crystal & symmetry & system & method & remark & result \\
\hline
α-Al$_{2}$O$_{3}$ & #167 & aluminum-site arsenic (AsAl), charge +1, spin 1/2, about C3 symmetry, nucleus: O with 3 Al at 1.89 to 2.02 Å and 1 As at 2.00 Å, 2.0 Å from the atom with the most spin, mean of 3 alike & PBEsol on HSE06 geometries & this charge is never the stable one & isotropic ¹⁷O hyperfine coupling a -39.3 MHz; axial ¹⁷O hyperfine coupling b (A∥ = a + 2b) -13.6 MHz; net spin on the atom (in its Voronoi cell) 0.082 electrons \\
gaseous CF3CO & - & name: trifluoroacetyl radical & ωB97X-D3(BJ) & - & zero-point energy 0.578 eV; lowest harmonic wavenumber 56 cm-1; highest harmonic wavenumber 2010 cm-1 \\
Ni1 Si1 & #62 & Cl at a vacancy trap on the Ni sublattice, Cl next to 5 Ni and 1 Si, one Si atom moved from its own site to a site of Ni, including the vacancy's formation, Cl taken from Cl2 gas, removed Ni referred to the pure element & r2SCAN+rVV10 on rescaled r2SCAN geometries & not checked against measurements & solution energy (without zero-point energy) 4.56 eV; solution energy (with zero-point energy from r2SCAN) 4.58 eV \\
m-Hf$_{0.5}$Zr$_{0.5}$O$_{2}$ (111) slab in vacuum (P21/c, 5 cation layers) & - & Hf and Zr in alternate planes, with 6 H2O taken up on each face per 49 Å² cell & r2SCAN+rVV10 & not checked against measurements; some molecules are loosely bound and turn easily; sensitive to the arrangement of H; the k-mesh can miss a band edge & ionisation energy (face with the higher vacuum level) 6.16 eV; ionisation energy (face with the lower vacuum level) 6.12 eV; electron affinity (face with the higher vacuum level) 1.72 eV; electron affinity (face with the lower vacuum level) 1.68 eV; calculated band gap (counting any surface states) 4.44 eV \\
β-phase Ga$_{2}$O$_{3}$($\bar{2}$01) with an amorphous Al$_{2}$O$_{3}$ overlayer & - & Al atom (bonded to 3 O at 1.79 to 1.86 Å and 1 Al at 2.63 Å; 1.6 Å from the defect's centre; 4.7 Å into the amorphous Al2O3 from the interface) at an O vacancy (charge 0; 5.4 Å into the amorphous Al2O3 from the interface) in a stack & r2SCAN ΔSCF on HSE06 geometries & atoms' shifts narrowly missed their lab check; one small model of the interface; the glass has partly ordered; the frozen core made Al's shifts 12% off in test molecules & core-level Al 2p binding-energy shift (relative to the same atom without the defect) -1.31 eV \\
bare CoSi2(111), ending in a Si-Co-Si trilayer & - & surface Si atom (bonded to H, 3 Co and 3 Si; 0.1 Å below the adsorbate-free surface's top heavy atom) beside reacted SiH3(NEt2) (split into C4H12NSi (on Co and Si) and H (on Co and Si)), coverage 0.91 per nm² & r2SCAN ΔSCF on r2SCAN+rVV10 geometries & its lab check passed, but had no case like this; other products may be lower & core-level Si 2p3/2 binding energy (from the Fermi level, calibrated to one measured line) 99.16 eV; core-level Si 2p3/2 binding-energy shift (relative to the substrate's own line) -0.22 eV; initial-state part of the Si 2p3/2 shift (relative to the substrate's own line) -0.07 eV; final-state (screening) part of the Si 2p3/2 shift (relative to the substrate's own line) -0.15 eV \\
OH- and NH-terminated β-Si$_{3}$N$_{4}$(0001) (6.0 OH/nm², 6.0 NH/nm²) & - & MoO2Cl2 adsorbed on a full inhibitor layer of (dimethylamino)trimethylsilane (bound by SiMe3(NMe2) + H* → SiC3H9* + C2H7N; 2.0 per nm²), 1.50 nm² cell, gas at 10 Pa & transition-state theory on rev-vdW-DF2//r2SCAN+rVV10 & not checked against measurements; the slab has a lower form; with estimated vibrations & log10 of the equilibrium fractional coverage by the intact molecule, ignoring reactions (400 °C) -11.2 \\
amorphous gallium-zinc oxide (1:5 Ga:Zn) & - & O atom (bonded to 4 Zn; 3.01 Å from the defect) at an O vacancy holding one H (charge +1; as H on metal; the missing O was bonded to 2 Ga and 1 Zn; nearest metals Ga at 1.7 Å, Zn at 1.8 Å, Ga at 3.0 Å, Zn at 3.5 Å and Zn at 3.5 Å) & DFT-r2SCAN & not checked against measurements; a learned potential made the glass; includes a lasting rearrangement of the glass; without the cell's charged background, about 0.2 eV higher per unit of positive charge; with the core hole its sign may differ & initial-state O 1s binding-energy shift (relative to its element's mean in the defect-free film) 0.16 eV; initial-state O 1s binding-energy shift (relative to the same atom without the defect) 0.06 eV \\
cyclic C(CHCH$_{3}$)CHCHCHCH adsorbed on Si-terminated NiSi$_{2}$(111) & - & - & r2SCAN+rVV10//rev-vdW-DF2 & the same calculation in rev-vdW-DF2 missed its lab check on binding energies & harmonic free energy of adsorption at 10 Pa (200 °C) -0.98 eV; harmonic free energy of adsorption at 10 Pa (300 °C) -0.68 eV; harmonic free energy of adsorption at 10 Pa (400 °C) -0.38 eV \\
I-loss channel forming GeBrI$_{2}$⁻ in DEA to gaseous GeBrI$_{3}$ & - & - & r2SCAN-D4//ωB97X-D3(BJ) & not checked against measurements & thermochemical threshold energy at 0 K -1.45 eV \\
gaseous CF3CH2CF3 & - & name: 1,1,1,3,3,3-hexafluoropropane & r2SCAN-D4//ωB97X-D3(BJ) & - & adiabatic ionization energy 12.20 eV \\
O3≡Ge• dangling bond near the GeO$_{2}$/Ge(001) interface & - & 3.7 Å into the amorphous GeO2 from interface 2, total charge 0, reaction: Ge-H → bare Ge + H on a nearby anion & DFT-r2SCAN & one path at one site in one model; not checked against measurements & forward barrier 1.05 eV; reverse barrier 0.05 eV; reaction energy (final less initial state) 1.00 eV \\
Cl_O defect in a-In-Ga-Zn-O with a cation ratio of In:Ga:Zn = 1:3:2 & - & at an O site originally bonded to Ga at 1.84 Å, Ga at 1.85 Å, Zn at 1.99 Å, Fermi level at the conduction band minimum, against ½Cl2 and ½O2 & DD-PBE0 & a learned potential made the glass; not checked against measurements; one site in one model & formation energy (charge +1) 2.97 eV \\
PtSi & Pnma & (201) surface, outer planes as cut: Si/Pt/PtSi/PtSi at depths of 0.0/0.3/0.6/1.7 Å, axes: 5.7 × 3.6 × 6.0 Å & optB88-vdW//rev-vdW-DF2 & not checked against measurements & surface energy 1.65 J/m² \\
amorphous InGaZnO$_{4}$ with a low mass density of 4.75 g cm⁻³ & - & O atom (bonded to 3 In and 1 Zn at 1.96 to 2.27 Å), defect-free, quenched sample 8 & HSE06 on r2SCAN geometries & such values missed their lab check; a learned potential made the glass & quadrupole coupling C_Q of ¹⁷O 2.69 MHz \\
the reaction Ta(HBr)(NH2)Br4* → Ta(NH2)Br4* + HBr* on N-terminated ε-TaN(10-11) & - & - & RPBE//rev-vdW-DF2 & only an estimate, as no saddle converged; a reactant or product has no intact minimum; further bonds break past the saddle; the top lies below the separated reactants or products & activation barrier from the adsorbed reactant -0.04 eV \\
amorphous In-Ga-Zn oxide (In:Ga:Zn = 2:1:2) & - & O atom (bonded to 3 In and 1 Zn; 2.88 Å from the defect) at an O vacancy holding two H (charge +2; as one H on metal and a hydroxyl; the missing O was bonded to 2 In, 1 Ga and 1 Zn; nearest metals Zn at 1.9 Å, In at 2.2 Å, Ga at 2.4 Å, In at 2.6 Å and Zn at 3.2 Å) & DFT-r2SCAN & not checked against measurements; a learned potential made the glass; without the cell's charged background, about 0.2 eV higher per unit of positive charge; with the core hole its sign may differ & initial-state O 1s binding-energy shift (relative to its element's mean in the defect-free film) 0.24 eV; initial-state O 1s binding-energy shift (relative to the same atom without the defect) 0.09 eV \\
diamond cubic Si & #227 & carbon–gallium complex (C$_{\mathrm{i}}$–Ga$_{\mathrm{Si}}$), charge 0, spin 1/2, about C2v symmetry, nucleus: Si with 1 C at 1.82 Å and 3 Si at 2.33 to 2.46 Å, 1.82 Å from the atom with the most spin, mean of 2 alike & DFT-HSE06 & - & net spin on the atom (in its Voronoi cell) 0.011 electrons; net s spin on the atom (in its PAW sphere) -0.004 electrons; net p spin on the atom (in its PAW sphere) -0.012 electrons; net d spin on the atom (in its PAW sphere) 0.013 electrons \\
Mo(110), with half a layer of O in threefold hollows (2×1) & - & C atom (bonded to 2 H and 2 C; 1.7 Å above the adsorbate-free surface's top heavy atom) of intact adsorbed 3-hexyne, coverage 0.89 per nm² & PBEsol ΔSCF on r2SCAN+rVV10 geometries & not checked against measurements; a bond of the surface opens & core-level C 1s binding-energy shift (relative to C bonded to 2 H and 2 C in gaseous hexyne, after adding the adsorbate-free surface's work function) -1.59 eV \\
hydroxylated monoclinic HfO2(-111), with 2.3 terminal OH and 2.3 bridging OH per nm² & - & Hf atom (in Cl3Hf; bonded to 3 Cl, and to 3 O of the surface) of the adsorbed product of the step O-H* + HfCl4 → O-HfCl3* + HCl, coverage 0.76 per nm² & PBEsol ΔSCF on r2SCAN+rVV10 geometries & its lab check passed, but had no case like this; the product may have lower forms; less sure for a transition metal in a compound & core-level Hf 4f7/2 binding-energy shift (relative to the substrate's own line) 0.58 eV \\
cubic GaAs & - & gallium-site molybdenum (MoGa), charge -1, no free-carrier scattering, 1e20 defects/cm³ & PBEsol (partly with r2SCAN force constants) + T-matrix and Boltzmann transport & the same calculation in r2SCAN missed its lab check on dopants that give free carriers; the change in the bonds probably reaches beyond the atoms calculated; from a small supercell, whose images affect the defect strongly; sensitive to a small gap between the defect's levels & lattice thermal conductivity at 300 K (with only the defect's mass change) 33.8 W/(m K) \\
amorphous indium-gallium oxide (3:1 In:Ga) & - & Ga atom (neighbours O at 1.80, 1.84 and 1.85 Å; H at 1.62 Å; nearest metal Ga at 3.15 Å; 1.62 Å from the defect) at an O vacancy holding two H (charge 0; as two H on metals; the missing O was bonded to 2 In and 2 Ga; nearest metals Ga at 2.1 Å, In at 2.1 Å, Ga at 2.2 Å, In at 2.5 Å and Ga at 3.3 Å) & HSE06 on r2SCAN geometries & such values missed their lab check; a learned potential made the glass & quadrupole coupling C_Q of ⁷¹Ga -14.7 MHz; field-gradient asymmetry η 0.36 \\
α-quartz SiO$_{2}$ & #154 & gallium–carbon complex (GaSi–CO), charge 0, spin 1/2, about C1 symmetry, nucleus: Ga with 2 O at 1.75 to 1.77 Å and 1 C at 1.89 Å, part of the defect, 1.89 Å from the atom with the most spin & DD-PBE0 on HSE06 geometries & the isotropic part lacks core polarization & isotropic ⁶⁹Ga hyperfine coupling a -272 MHz; axial ⁶⁹Ga hyperfine coupling b (A∥ = a + 2b) 6.05 MHz \\
gas-phase ion-pair formation e⁻ + CF3C≡CH → CF3⁺ + C2H⁻ + e⁻ & - & parent molecule: 3,3,3-trifluoropropyne & ωB97M-V//ωB97X-D3(BJ) & not checked against measurements & thermochemical threshold energy at 0 K 11.28 eV \\
adsorbate-free Ir(111) & - & surface Ir atom (bonded to 9 Ir, and to I and Ti of the adsorbate; 0.1 Å above the adsorbate-free surface's top heavy atom; one of 2 alike) beside reacted TiI4 (split into I2Ti (on Ir) and 2 × I (on Ir)), coverage 0.98 per nm² & RPBE ΔSCF on r2SCAN+rVV10 geometries & its lab check passed, but had no case like this; other products may be lower & core-level Ir 4f7/2 binding energy (from the Fermi level, calibrated to one measured line) 60.49 eV; core-level Ir 4f7/2 binding-energy shift (relative to the substrate's own line) -0.32 eV \\
gaseous CuCl(NCMe) & - & name: (acetonitrile)chlorocopper & ωB97M-V//ωB97X-D3(BJ) & not checked against measurements & adiabatic electron affinity 0.41 eV; anion vertical detachment energy 1.54 eV \\
O⁻ + RuF⁺ ion-pair channel of gas-phase RuOF under electron impact & - & - & PBE0-D3(BJ)//ωB97X-D3(BJ) & not checked against measurements; a ground state's spin is unsure & thermochemical threshold energy at 0 K 11.73 eV \\
glassy In$_{2}$O$_{3}$ & - & O atom (bonded to 4 In at 2.15 to 2.28 Å), defect-free, quenched sample 4 & DFT-r2SCAN & such values missed their lab check; a learned potential made the glass & quadrupole coupling C_Q of ¹⁷O 2.00 MHz; field-gradient asymmetry η 0.46 \\
the gas-phase reaction SiF3(hmds) → SiF3 + hmds & - & hmds: bis(trimethylsilyl)amido & CCSD(T)//PBE0-D3(BJ) & not checked against measurements & bond dissociation enthalpy at 298 K 525.9 kJ/mol \\
the gas-phase reaction Se(NMe2)2 + H2O → Se(NMe2)(OH) + HNMe2 & - & - & CCSD(T)//PBE0-D3(BJ) & not checked against measurements & reaction enthalpy at 298 K 32.4 kJ/mol \\
α-As$_{2}$Se$_{3}$ & - & arsenic-site sodium (NaAs), on the 4e site with 3 Se neighbours at a mean 2.42 Å & DD-RSH-CAM & a further charge may be stable & highest stable charge 2 e; lowest stable charge -2 e \\
the aqueous equilibrium [Bi(NH3)(H2O)7]³⁺ ⇌ [Bi(NH3)(OH)(H2O)4]²⁺ + 2 H2O + H⁺ & - & - & PBE0-D3(BJ)/SMD//B3LYP-D4 with 12 explicit outer waters & the same calculation in ωB97M-V/SMD missed its lab check; the method's mean absolute error on like measurements is 2.2 log units & pKa at 25 °C 0.7 \\